With PBEsol, we obtain for Cr on Rh's site at the 1/2⟨110⟩ 60° dislocation in Rh (Fm-3m) (Burgers vector 1/2⟨110⟩, line along ⟨110⟩, glide plane (111), one defect per 8.0 Å of line) a nearest-neighbor distance of Cr at the dislocation core of 2.53 angstrom, a q_Löwdin(Cr) at the dislocation core of 0.37 e, a distance r from the core center, most stable site of 3.8 angstrom and an excess Voronoi volume of the lowest-energy site, evaluated in the undecorated dislocation core of -3.1 %.